{"compound": "NaMnCl3", "space_group": "R-3", "system": "bands: pbesol", "method": "DFT (PBEsol)", "bandwidth W of the frontier d states [eV]": 1.01, "largest transfer integral within the frontier d-band manifold [eV]": 0.132, "variation in orbital energy among the frontier d orbitals [eV]": 0.70}
{"compound": "alpha-Sr2VO4", "space_group": "I4/mmm", "method": "DFT (PBEsol)", "bandwidth W of the frontier d states [eV]": 2.28, "largest transfer integral within the frontier d-band manifold [eV]": 0.262, "variation in orbital energy among the frontier d orbitals [eV]": 0.13}
{"compound": "ScCrF5", "space_group": "C2/c", "system": "bands: r2scan", "method": "r2SCAN meta-GGA", "bandwidth W of the frontier d states [eV]": 1.72, "largest transfer integral within the frontier d-band manifold [eV]": 0.072, "variation in orbital energy among the frontier d orbitals [eV]": 1.27}
{"compound": "spinel Cl4Li2Mn", "method": "DFT (PBEsol)", "bandwidth W of the frontier d states [eV]": 0.59, "largest transfer integral within the frontier d-band manifold [eV]": 0.060, "variation in orbital energy among the frontier d orbitals [eV]": 0.27}
{"compound": "tetragonal copper beryllium oxide Cu2BeO3", "space_group": "I-4m2", "method": "DFT (PBEsol)", "bandwidth W of the frontier d states [eV]": 1.47, "largest transfer integral within the frontier d-band manifold [eV]": 0.156, "variation in orbital energy among the frontier d orbitals [eV]": 0.00}
{"compound": "spinel Fe2O4Zn", "system": "bands: r2scan", "method": "r2SCAN meta-GGA", "bandwidth W of the frontier d states [eV]": 3.80, "largest transfer integral within the frontier d-band manifold [eV]": 0.280, "variation in orbital energy among the frontier d orbitals [eV]": 2.48}
{"compound": "Sr2Ag(PO4)2", "space_group": "C2/m", "method": "DFT (PBEsol)", "bandwidth W of the frontier d states [eV]": 0.79, "largest transfer integral within the frontier d-band manifold [eV]": 0.158, "variation in orbital energy among the frontier d orbitals [eV]": 0.00}